Simulation summary

## rutile GeO2 (P42/mnm), interstitial C
DD-RSH-CAM results
nearest-neighbour C–O distance, charge state +4: 1.27 angstrom
nearest-neighbour C–O distance, charge state +2: 1.41 angstrom
nearest-neighbour C–O distance, charge state 0: 1.20 angstrom

## gaseous CH3CHSCH2CH3
ωB97M-V//ωB97X-D3(BJ) results
remark: not checked against measurements
EA_ad: 0.46 eV

## MgO, Se on the O site, with 1 × 10²⁰ cm⁻³ of charge-neutral defects
HSE06 (partly with r²SCAN force constants) + T-matrix and Boltzmann transport results
remark: the same calculation in r2SCAN missed its lab check
lattice thermal conductivity κ_L at 300 K for a boundary mean free path of 20 nm: 15.0 W m⁻¹ K⁻¹
lattice thermal conductivity κ_L at 300 K for a boundary mean free path of 100 nm: 22.3 W m⁻¹ K⁻¹
lattice thermal conductivity κ_L at 300 K for a boundary mean free path of 1000 nm: 29.9 W m⁻¹ K⁻¹

## the reaction H2O* + Cl* → HCl* + OH* on Co(0001)
harmonic transition-state theory on optB88-vdW//rev-vdW-DF2 results
remark: the same calculation in rev-vdW-DF2 missed its lab check on barriers
log10 of the forward rate constant in site⁻¹ s⁻¹ at 200 °C and unit coverages: 1.9
log10 of the forward rate constant in site⁻¹ s⁻¹ at 300 °C and unit coverages: 3.9
log10 of the forward rate constant in site⁻¹ s⁻¹ at 400 °C and unit coverages: 5.3
common logarithm of the rate constant of the back reaction in s⁻¹ per site, at 300 °C and unit coverages: 12.2